crystal & symmetry & method & formation energy [eV per atom] \\
\hline
PdCs2Se2 & Immm & GGA-PBEsol & -0.91 \\